Simulation summary

We ran rev-vdW-DF2 on Zn2NCl [#33] and found that its magnetic moment is 0.00 μ_B/atom.
When CuMnO4 [#15] is calculated with r²SCAN, the magnetic moment is 0.00 μ_B/atom.
When Ta2OsIrSi2 [Pmn21] is calculated with GGA-PBE, the magnetic moment is 0.00 μ_B/atom.
When K2SbAs3Te2 [#11] is calculated with r2SCAN+rVV10, the magnetic moment is 0.00 μ_B/atom.
We ran r²SCAN on indium oxide hydroxide (InO(OH)) [#31] and found that its magnetic moment is 0.00 μ_B/atom.
When BaTiS3 [P63mc] is calculated with r²SCAN, the magnetic moment is 0.00 μ_B/atom.
When V3BrCl5 [#8] is calculated with r²SCAN, the magnetic moment is 0.00 μ_B/atom.
We ran r2SCAN+rVV10 on K2CuAuCl6 [P21/c] and found that its magnetic moment is 0.00 μ_B/atom.
We ran r²SCAN on LaRe2B2 [#70] and found that its magnetic moment is 0.00 μ_B/atom.
When CrMoOF4 [P-1] is calculated with r2SCAN+U, the magnetic moment is 0.00 μ_B/atom.
We ran r2SCAN+rVV10 on Cs3Cu2O4 [#63] and found that its magnetic moment is 0.00 μ_B/atom.
When ScCrS3 [#182] is calculated with HSE06+D3, the magnetic moment is 0.00 μ_B/atom.
When PaOF3 [#10] is calculated with r2SCAN+rVV10, the magnetic moment is 0.00 μ_B/atom.
When disodium sulfate (Na2SO4) [#227] is calculated with r²SCAN, the magnetic moment is 0.00 μ_B/atom.
We ran r²SCAN on LaSmAl [#62] (remark: 4f moments left out) and found that its magnetic moment is 0.00 μ_B/atom.
When TaTeSe [#164] is calculated with r2SCAN+D4, the magnetic moment is 0.28 μ_B/atom.
When LaPt3 [#221] is calculated with GGA-PBE, the magnetic moment is 0.00 μ_B/atom.
We ran r²SCAN on CoOs2Ir5 [#129] and found that its magnetic moment is 0.00 μ_B/atom.
We ran r2SCAN+rVV10 on Zr2CSe MAX phase [#194] and found that its magnetic moment is 0.00 μ_B/atom.
We ran r2SCAN+U on ferric fluoride (FeF3) [#212] and found that its magnetic moment is 0.00 μ_B/atom.
When Ag2PtBr5 [P-1] is calculated with r2SCAN+rVV10, the magnetic moment is 0.00 μ_B/atom.
When KIr2B [P4/mmm] is calculated with r²SCAN, the magnetic moment is 0.00 μ_B/atom.
We ran r²SCAN on U2Hf [P6/mmm] and found that its magnetic moment is 0.00 μ_B/atom.
When Sn4GeTe4Se [R3m] is calculated with r2SCAN+rVV10, the magnetic moment is 0.00 μ_B/atom.